| Crystal | Space group | Functional | Remark | Mixing enthalpy with respect to R3 TiNb5Ge3 and R3 TiTa5Ge3 [meV atom⁻¹] |
|---|---|---|---|---|
| Nb2Ta3TiGe3 | R3 | PET-OMat-S (machine-learned potential) | doubtful: the cell and its end members may not have kept one structure | 5.932 |